formula, system, theory, remark, result
amorphous Ga-Zn oxide (Ga:Zn = 5:1), "Ga atom (bonded to 4 O; 2.71 Å from the defect) at an O vacancy holding two H (charge 0; as two H on metals; the missing O was bonded to 3 Ga; nearest metals Ga at 1.7 Å, Ga at 1.9 Å, Ga at 2.1 Å, Zn at 2.9 Å and Ga at 3.0 Å)", HSE06 on r2SCAN geometries, such values missed their lab check; a learned potential made the glass, ⁷¹Ga NMR quadrupolar coupling parameter C_Q -9.1 MHz
amorphous indium gallium oxide with an atomic In:Ga ratio of 1:5, "Ga atom (bonded to 5 O at 1.91 to 2.05 Å), undefected host, quenched structure no. 3", HSE06 on r2SCAN geometries, such values missed their lab check; a learned potential made the glass, ⁷¹Ga NMR quadrupolar coupling parameter C_Q 22.3 MHz
amorphous Ga2O3, "Ga atom (bonded to 4 O; 2.07 Å from the defect) at an O vacancy (charge +2; the missing O was bonded to 3 Ga; nearest metals Ga at 1.9 Å, Ga at 2.1 Å, Ga at 2.4 Å, Ga at 3.5 Å and Ga at 3.5 Å)", r2SCAN, "such values missed their lab check; a learned potential made the glass; the sign means little, as η is near 1", ⁷¹Ga NMR quadrupolar coupling parameter C_Q -13.6 MHz; asymmetry parameter of the nuclear quadrupole interaction 0.97
amorphous In-Ga-Zn oxide (In:Ga:Zn = 1:4:1), "Ga atom (neighbours O at 1.87, 1.93, 2.00, 2.00 and 2.02 Å; nearest metal Ga at 2.77 Å; 2.17 Å from the defect) at an O vacancy (charge +2; the missing O was bonded to 1 In and 2 Ga; nearest metals In at 1.8 Å, Ga at 2.2 Å, Ga at 2.5 Å, In at 3.2 Å and Ga at 3.5 Å)", r2SCAN, such values missed their lab check; a learned potential made the glass; includes a lasting rearrangement of the glass, ⁷¹Ga NMR quadrupolar coupling parameter C_Q 15.9 MHz; asymmetry parameter of the nuclear quadrupole interaction 0.53
amorphous indium gallium oxide with an atomic In:Ga ratio of 1:2, "Ga atom (bonded to 4 O; 3.87 Å from the defect) at an O vacancy holding one H (charge +1; as H on metal; the missing O was bonded to 3 Ga; nearest metals Ga at 1.7 Å, Ga at 1.9 Å, Ga at 2.2 Å, In at 3.2 Å and Ga at 3.7 Å)", LAK on r2SCAN geometries, such values missed their lab check; a learned potential made the glass; includes a lasting rearrangement of the glass, ⁷¹Ga NMR quadrupolar coupling parameter C_Q -17.1 MHz
amorphous In-Ga-Zn oxide (In:Ga:Zn = 2:3:1), "Ga atom (bonded to 4 O; 3.95 Å from the defect) at an O vacancy (charge +2; the missing O was bonded to 2 Ga and 1 Zn; nearest metals Ga at 2.0 Å, Zn at 2.1 Å, Zn at 2.7 Å, Ga at 3.2 Å and Ga at 3.2 Å)", r2SCAN, such values missed their lab check; a learned potential made the glass; includes a lasting rearrangement of the glass, ⁷¹Ga NMR quadrupolar coupling parameter C_Q -17.0 MHz; asymmetry parameter of the nuclear quadrupole interaction 0.53
amorphous Ga-Zn oxide (Ga:Zn = 2:1), "Ga atom (bonded to 4 O; 3.51 Å from the defect) at interstitial H (charge -1; as a hydroxyl; nearest metals Zn at 2.3 Å, Ga at 2.5 Å, Ga at 3.1 Å, Zn at 3.4 Å and Ga at 3.4 Å)", r2SCAN, such values missed their lab check; a learned potential made the glass; metals trap two of the electrons, ⁷¹Ga NMR quadrupolar coupling parameter C_Q 16.5 MHz; asymmetry parameter of the nuclear quadrupole interaction 0.59
amorphous In-Ga-Zn-O (In:Ga:Zn = 1:3:2), "Ga atom (bonded to 4 O; 3.64 Å from the defect) at an O vacancy (charge 0; the missing O was bonded to 2 In, 1 Ga and 1 Zn; nearest metals In at 1.8 Å, Zn at 1.9 Å, In at 2.3 Å, Zn at 3.2 Å and Ga at 3.2 Å)", LAK on r2SCAN geometries, such values missed their lab check; a learned potential made the glass; includes a lasting rearrangement of the glass, ⁷¹Ga NMR quadrupolar coupling parameter C_Q -10.9 MHz
amorphous In-Ga-Zn-O (In:Ga:Zn = 1:2:1), "Ga atom (bonded to 6 O; to 4 O without the defect; 3.71 Å from the defect) at an O vacancy holding two H (charge 0; as two H on metals; the missing O was bonded to 2 Ga and 1 Zn; nearest metals Ga at 1.7 Å, Zn at 2.6 Å, Ga at 2.6 Å, Ga at 3.1 Å and Ga at 3.1 Å)", LAK on r2SCAN geometries, such values missed their lab check; a learned potential made the glass; includes a lasting rearrangement of the glass, ⁷¹Ga NMR quadrupolar coupling parameter C_Q -30.0 MHz
amorphous gallium zinc oxide with an atomic Ga:Zn ratio of 1:1, "Ga atom (bonded to 4 O; 3.87 Å from the defect) at interstitial H (charge -1; as H on metal; nearest metals Zn at 1.7 Å, Zn at 1.7 Å, Ga at 3.1 Å, Ga at 3.2 Å and Ga at 3.4 Å)", LAK on r2SCAN geometries, such values missed their lab check; a learned potential made the glass; usually not the lowest form at this charge, ⁷¹Ga NMR quadrupolar coupling parameter C_Q -11.3 MHz